First-principles data

Formula & Space group & Case & Method & Result & observed \\
\hline
wurtzite CdSe & P6_3mc & on the lattice of CdS & HSE06@PBE & calculated smallest direct gap 1.647 eV & unstrained CdSe (hexagonal, P63mc): band gap = 1.7 eV \\
Ni2FeCo & Pmm2 & - & LDA & magnetic moment 1.35 μB/atom & - \\